Within LAK with a full core hole on r²SCAN geometries, an O atom (neighbours Ga at 1.88 Å (which has 4 O), Ga at 1.92 Å (5 O), In at 2.11 Å (4 O); 3.41 Å from the defect) at an O vacancy (charge 0; the missing O was bonded to 2 In and 2 Zn; nearest metals In at 1.8 Å, In at 2.2 Å, Zn at 2.5 Å and Zn at 2.6 Å) in a-InGaZnO4 (low density, 5.24 g/cc) (1 eV broadening, energy scale calibrated to ZnO's measured peak) (remark: such values missed their lab check; a learned potential made the glass) is found to have a location of the 5th of 5 maxima in the O K-edge absorption cross-section of 547.3 eV.

Within LAK with a full core hole on r²SCAN geometries, an O atom (neighbours Zn at 1.88 Å (which has 4 O), Zn at 1.95 Å (4 O), In at 2.12 Å (5 O)) in amorphous mixed oxide of indium, gallium and zinc in the atomic proportions 1:3:2 (defect-free, quenched sample 2, 1 eV broadening, energy scale calibrated to ZnO's measured peak) (remark: such values missed their lab check; a learned potential made the glass) is found to have a location of the 5th of 5 maxima in the O K-edge absorption cross-section of 545.1 eV.

Within LAK with a full core hole on r²SCAN geometries, an O atom (neighbours In at 2.04 Å (which has 6 O), In at 2.14 Å (5 O), In at 2.15 Å (7 O); 3.4 Å from the defect) at an O vacancy (charge 0; the missing O was bonded to 1 In and 2 Ga; nearest metals Ga at 1.4 Å, Ga at 1.6 Å, In at 2.6 Å, In at 3.8 Å and In at 3.9 Å) in amorphous ternary oxide containing indium and gallium in a mole ratio of 1 to 1 (1 eV broadening, energy scale calibrated to ZnO's measured peak) (remark: such values missed their lab check; a learned potential made the glass) is found to have a location of the 5th of 5 maxima in the O K-edge absorption cross-section of 546.6 eV.

Within r²SCAN with half a core hole, an O atom (neighbours Zn at 1.96 Å (which has 4 O), Zn at 1.99 Å (4 O), In at 2.15 Å (6 O), In at 2.16 Å (6 O)) in amorphous In-Ga-Zn oxide (In:Ga:Zn = 2:1:1) (defect-free, quenched sample 4, rearranged to a lower form, 1 eV broadening, energy scale calibrated to ZnO's measured peak) (remark: such values missed their lab check; a learned potential made the glass) is found to have a location of the 5th of 5 maxima in the O K-edge absorption cross-section of 545.9 eV.

An O atom (neighbours Ga at 1.82 Å (which has 4 O), Zn at 1.85 Å (4 O), In at 2.22 Å (4 O); 3.37 Å from the defect) at an O vacancy (charge 0; the missing O was bonded to 3 In and 1 Ga; nearest metals Ga at 1.5 Å, In at 1.8 Å, In at 2.3 Å, In at 2.8 Å and In at 3.8 Å) in amorphous In-Ga-Zn oxide (In:Ga:Zn = 4:1:1) (1 eV broadening, energy scale calibrated to ZnO's measured peak) was studied in r²SCAN with a full core hole (remark: such values missed their lab check; a learned potential made the glass), where its location of the 5th of 6 maxima in the O K-edge absorption cross-section equals 540.7 eV and its location of the 6th of 6 maxima in the O K-edge absorption cross-section equals 546.7 eV.

Within r²SCAN with half a core hole, an O atom (neighbours In at 2.07 Å (which has 5 O), In at 2.12 Å (6 O), In at 2.23 Å (5 O), In at 2.28 Å (5 O); 2.43 Å from the defect) at an O vacancy (charge +2; the missing O was bonded to 3 In; nearest metals In at 2.1 Å, In at 2.4 Å, In at 2.5 Å, Ga at 3.1 Å and Zn at 3.5 Å) in amorphous mixed oxide of indium, gallium and zinc in the atomic proportions 5:1:3 (1 eV broadening, energy scale calibrated to ZnO's measured peak) (remark: such values missed their lab check; a learned potential made the glass) is found to have a location of the 5th of 5 maxima in the O K-edge absorption cross-section of 546.7 eV.

An O atom (neighbours Zn at 1.92 Å (which has 4 O), In at 2.07 Å (6 O), In at 2.11 Å (6 O)) in amorphous mixed oxide of indium, gallium and zinc in the atomic proportions 10:1:1 (defect-free, quenched sample 3, 1 eV broadening, energy scale calibrated to ZnO's measured peak) was studied in r²SCAN with half a core hole (remark: such values missed their lab check; a learned potential made the glass), where its location of the 5th of 5 maxima in the O K-edge absorption cross-section equals 543.2 eV.

An O atom (neighbours In at 1.99 Å (which has 5 O), In at 2.06 Å (6 O), In at 2.11 Å (6 O)) in In2O3 in the amorphous phase (defect-free, quenched sample 3, 1 eV broadening, energy scale calibrated to ZnO's measured peak) was studied in r²SCAN with half a core hole (remark: such values missed their lab check; a learned potential made the glass), where its location of the 5th of 5 maxima in the O K-edge absorption cross-section equals 545.3 eV.